Calculated properties

binary-encounter-Bethe (BEB) theory on Hartree-Fock orbitals with an ωB97M-V threshold predicts that gaseous Y(NHMe)3 (name: tris(methylamido)yttrium) (remark: not checked against measurements) has a total ionisation cross section σ_ion for 50 eV electrons of 19.4 Å², a total ionisation cross section σ_ion for 70 eV electrons of 20.6 Å², a total ionisation cross section σ_ion for 100 eV electrons of 20.1 Å², a total ionisation cross section σ_ion for 200 eV electrons of 16.0 Å², a total ionisation cross section σ_ion for 500 eV electrons of 9.39 Å² and a total ionisation cross section σ_ion for 1000 eV electrons of 5.69 Å².

binary-encounter-Bethe (BEB) theory on G0W0 levels//ωB97X-D3(BJ) gives gaseous Ti(OMe)2 (name: dimethoxotitanium) (remark: not checked against measurements) a total ionisation cross section σ_ion for 50 eV electrons of 13.5 Å², a total ionisation cross section σ_ion for 70 eV electrons of 14.4 Å², a total ionisation cross section σ_ion for 100 eV electrons of 14.3 Å², a total ionisation cross section σ_ion for 200 eV electrons of 11.7 Å², a total ionisation cross section σ_ion for 500 eV electrons of 7.06 Å² and a total ionisation cross section σ_ion for 1000 eV electrons of 4.33 Å².

binary-encounter-Bethe (BEB) theory on G0W0 levels//ωB97X-D3(BJ) predicts that gaseous VO(NH2) (name: amidooxovanadium) (remark: not checked against measurements) has a total ionisation cross section σ_ion for 50 eV electrons of 8.34 Å², a total ionisation cross section σ_ion for 70 eV electrons of 8.98 Å², a total ionisation cross section σ_ion for 100 eV electrons of 8.98 Å², a total ionisation cross section σ_ion for 200 eV electrons of 7.54 Å², a total ionisation cross section σ_ion for 500 eV electrons of 4.66 Å² and a total ionisation cross section σ_ion for 1000 eV electrons of 2.89 Å².

binary-encounter-Bethe (BEB) theory on Hartree-Fock orbitals with an ωB97M-V threshold predicts that gaseous Ru(acac)2(cod) (name: bis(acetylacetonato)(1,5-cyclooctadiene)ruthenium) (remark: not checked against measurements) has a total ionisation cross section σ_ion for 50 eV electrons of 48.5 Å², a total ionisation cross section σ_ion for 70 eV electrons of 52.3 Å², a total ionisation cross section σ_ion for 100 eV electrons of 51.8 Å², a total ionisation cross section σ_ion for 200 eV electrons of 42.1 Å², a total ionisation cross section σ_ion for 500 eV electrons of 25.2 Å² and a total ionisation cross section σ_ion for 1000 eV electrons of 15.4 Å².